formula & space group & case & method & remark & result \\
\hline
germanium & Fd$\bar{3}$m, #227 & ordered alloy with selenium at a site fraction x = 1/16 on the germanium sublattice, neutral Ge15Se cell of symmetry F-43m, in shear on (111) along [11-2], other stresses relaxed & DFT-r2SCAN & - & interatomic distance of the Ge-Ge neighbours stretched most by the load at 0% strain in shear 2.455 Å; interatomic distance of the Ge-Ge neighbours stretched most by the load at 1.4% strain in shear 2.458 Å; interatomic distance of the Ge-Ge neighbours stretched most by the load at 3.5% strain in shear 2.466 Å; interatomic distance of the Ge-Ge neighbours stretched most by the load at 7% strain in shear 2.479 Å; interatomic distance of the Ge-Ge neighbours stretched most by the load at 10.5% strain in shear 2.490 Å; interatomic distance of the Ge-Ge neighbours stretched most by the load at 14% strain in shear 2.500 Å \\
initially bare diamond(100), with symmetric dimers (2×1), after adsorbing 7.9 HCl per nm² & - & reaction HCl(g) → HCl(surface, split or whole), 1.01 nm² cell & HSE06//r2SCAN+rVV10 & r2SCAN+rVV10 missed its lab check on metals; r2SCAN+rVV10's magnetism here may be an artefact & ΔE$_{r}$ averaged over coverage from 0 to this value -3.04 eV; avg. reaction energy, initial coverage 4.0 nm⁻², final coverage as stated -2.80 eV \\